DFT results

1. SrCa2MgF8 (No. 10): r²SCAN average volume per atom 13.3 Å^3/atom
2. hexagonal delafossite copper scandium oxide: r²SCAN shifted to the HSE06 gap n(E ⊥ c) at 589 nm 2.36, refractive index for 589 nm light polarised parallel to the c-axis 2.16
3. TaNbCTe2 (P3m1): r²SCAN+rVV10 mean Ta Bader volume 12.9 Å^3, mean Nb Bader volume 13.0 Å^3, mean C Bader volume 12.6 Å^3, mean Te Bader volume 30.2 Å^3
4. InF2 (No. 15): r²SCAN shifted to the HSE06 gap theoretical absorption onset relative to the band gap 1.04 eV, photon energy hν at the 10 per micron onset of direct absorption 3.99 eV, α_direct at λ = 589 nm 0.079 per μm, ideal solar cell efficiency η (thickness L = 0.5 μm, direct absorption) 6.6 %
5. PdGa2I8 (No. 12): r²SCAN+rVV10 incompressibility 10 GPa
6. Cs2NiTe2 (No. 71): r²SCAN+rVV10 average electron effective mass 1.00 m0
7. MnCo (No. 166): r²SCAN real permittivity ε′ at 633 nm -5.1, dielectric loss factor ε″ at 633 nm wavelength 22
8. Li3Y3PuSe8 (R-3m): r²SCAN+rVV10 magnitude of the Pu spin magnetic moment with spin-orbit coupling 3.87 μ_B
9. La15FeGe9 (P63mc): r²SCAN volume dependence of the magnetic moment, ∂ln m/∂ln V -2.08, bulk modulus of elasticity 49.2 GPa
10. Sr3Mn2HfO9 (P-3m1): r²SCAN+U incompressibility 180 GPa
11. Hf2W2C3 (No. 12): r²SCAN electric field gradient V_zz at Hf 9.43 ×10²¹ V/m², Hf quadrupolar asymmetry parameter η_Q 0.36, magnitude of C_Q(Hf) 768 MHz, position of the highest-frequency peak in the hafnium NQR spectrum 162 MHz, electric field gradient V_zz at W -33.1 ×10²¹ V/m², W quadrupolar asymmetry parameter η_Q 0.15
12. Bi4Cu3V2O14 (No. 2): r²SCAN stiffness coefficient c24 -5.4 GPa, stiffness coefficient c25 16.5 GPa, stiffness coefficient c26 2.7 GPa, stiffness coefficient c34 -8.9 GPa, stiffness coefficient c35 17.7 GPa, stiffness coefficient c36 5.2 GPa
13. ScTe5 (Cm): r²SCAN+rVV10 theoretical energy gap 0.00 eV
14. PdPuO4 (No. 14): r²SCAN+U magnitude of the Pd spin magnetic moment with spin-orbit coupling 0.41 μ_B, magnitude of the Pu spin magnetic moment with spin-orbit coupling 2.66 μ_B
15. RhPCl2 (No. 156): r²SCAN+rVV10 shifted to the HSE06 gap n(E ⊥ c) at 589 nm 2.87, refractive index for 589 nm light polarised parallel to the c-axis 2.59
16. SnAs2 (No. 205): r²SCAN+rVV10 stiffness coefficient c11 86.9 GPa, stiffness coefficient c12 54.9 GPa, stiffness coefficient c44 35.6 GPa
17. SrCu2SiS4 (No. 23): r²SCAN shifted to the HSE06 gap index of refraction along a at a wavelength of 589 nm 2.60, b-axis refractive index at 589 nm 2.57, refractive index for 589 nm light polarised parallel to the c-axis 2.51
18. HfNb6Mo2 (No. 12): r²SCAN (remark: metallic, and in good metals electrons carry most of the heat) K/μ 4.60, longitudinal elastic wave velocity (v_l) 4.91 km/s, shear-wave speed c_s 2.01 km/s, Debye-averaged speed of sound 2.28 km/s, Debye temperature 260 K, lower limit of lattice thermal conductivity 0.73 W/(m·K)
19. Ce2Ir3Si5 (No. 72): r²SCAN formation energy per atom -1.04 eV per atom
20. VNiP (No. 189): r²SCAN per-atom electron population of the occupied V(3d) states 4.1, V 3d-band center vs. E_F (occupied states) -2.25 eV, per-atom electron population of the occupied Ni(3d) states 8.8, Ni 3d-band center vs. E_F (occupied states) -2.88 eV, per-atom electron population of the occupied P(3p) states 3.9, P 3p-band center vs. E_F (occupied states) -5.56 eV
21. Sr3Ag8In3 (No. 12): r²SCAN closest Ag–Ag contact distance 2.80 Å, first-neighbor distance r(Ag–In) 2.80 Å, first-neighbor distance r(Sr–Ag) 3.27 Å
22. Rb2AgAuCl6 (No. 139): r²SCAN r2SCAN E_g w/o SOC 0.33 eV
23. Nb5MnRu6 (Immm), 99Ru Mössbauer spectrum: r²SCAN mean isomer shift δ with respect to metallic ruthenium -0.02 mm/s
24. PdAg2Zn3 (No. 65): r²SCAN reflectivity (450 nm) 32 %, reflectivity (550 nm) 90 %, reflectivity (633 nm) 94 %, reflectivity (650 nm) 95 %